Calculated properties

crystal & symmetry & method & remark & maximum atomic magnetic moment μ_max [μ_B] & μ0M [T] & unsigned degree of spin polarisation at EF [%] & ferromagnetic stabilization energy relative to the lowest competing magnetic order [meV per magnetic atom] \\
\hline
Zn35PtTe36 & Pmm2 & r2SCAN+rVV10 & the magnetic order is undecided & 0.49 & 0.00 & 0.00 & -1 \\